formula; space group; experiment; method; remark; heat of formation [eV per atom]
Mg2 O4 Pb1; C2/m, #12; -; DFT-PBEsol; -; -1.94
TiZnGa2; P4/mmm; -; DFT-PBEsol; -; -0.43
TiMnO4; P21/c; -; BEEF-vdW; doubtful: it includes the strain energy of another functional's geometry; -2.37
Ir2 Pd1 Pt1; P4/mmm, #123; -; rVV10; -; 0.15
As1 B4 Bi1 Sb2; Amm2, #38; -; vdW-DF2; -; 0.53
Li1 Na2 S4 Sb1; I-4, #82; -; DFT-PBEsol; -; -0.80
Ga1 Hf1 Pd1 Ru1; F-43m, #216; -; RPA@PBEsol; doubtful: it includes the strain energy of another functional's geometry; -0.66
V2PdAgS4; P312; -; PET-MAD-S 1.6 (machine-learned potential); -; -0.86
Nb1 S5 V1; P4/nmm, #129; -; DFT-PBEsol; -; -0.55
Sc5 Si1 Te4; I4/m, #87; -; r²SCAN+SOC; doubtful: it includes the strain energy of another functional's geometry; -1.25
CrB-type VB; -; formation enthalpy = -33.1 kcal/mol (298 K); PET-MAD-S 1.6 (machine-learned potential); -; -0.92
Cu2 Ge1 S3; Imm2, #44; Cu2 Ge1 S3 (Cc): formation enthalpy = -213.7 kJ/mol (298 K, EMF); hybrid DFT (HSE06); doubtful: it includes the strain energy of another functional's geometry; -0.40
C2H6Cl2STe; P21, #4; -; r²SCAN+D3(BJ); -; -0.33
Cu3 P2 Sc1; P-3m1, #164; -; PET-OMat-S (machine-learned potential); -; -0.49
Pt6 Sn1 Ta1; P4/mmm, #123; -; optB88-vdW; -; -0.51
C4 Ti1 W2 Zr1; P2/m, #10; -; hybrid DFT (HSE06); -; -0.48
Na3SeO4F; I4/mcm; -; vdW-DF2; doubtful: it includes the strain energy of another functional's geometry; -1.73
C17H15NO4; P1, #1; -; r²SCAN+D3(BJ); -; -0.16
La2 Pt5 Si2; P4/mmm, #123; -; DFT (r2SCAN); -; -1.09
As3 Ca2 Cs1 Mg2; Pmmm, #47; -; revTPSS; doubtful: it includes the strain energy of another functional's geometry; -0.82
TiGeO4; C2/m; -; SevenNet-0+D3(BJ) (machine-learned potential); -; -2.39
F6 Pd1 Sr1; R-3, #148; -; hybrid DFT (HSE06); -; -2.43
Co1 Ni2 Ru1 Si4; P4mm, #99; -; PET-OMat-S (machine-learned potential); -; -0.47
Ga4 Ru2 Ta1 Ti1; P4mm, #99; -; r²SCAN-L; -; -0.24
Co1 La1 Pb6; P4/mmm, #123; -; hybrid DFT (HSE06); -; 0.11
Fe1 Ni2; P2/m, #10; -; MACE-MPA-0 (machine-learned potential); -; -0.04
La1 Zr1; Pm-3m, #221; -; hybrid DFT (HSE06); -; 0.38
Ba4 Sb1 Se8 Y1; Cmmm, #65; -; DFT-PBEsol; -; -1.43
N2 Sr1 Zr1; R-3m, #166; -; WC; doubtful: it includes the strain energy of another functional's geometry; -1.49
As1 Au2 Rb1; Cmcm, #63; -; PET-MAD-S 1.6+D3(BJ) (machine-learned potential); -; -0.37
monoclinic wolframite-type CuWO4; P2/c, #13; CuWO4 (P-1): formation enthalpy = -1105 kJ/mol, or -1.9088 eV/atom (298 K); DFT-PBEsol; not the ground state; -1.61
Be1 Cu2 I4; I-42m, #121; -; DFT-PBEsol; -; -0.50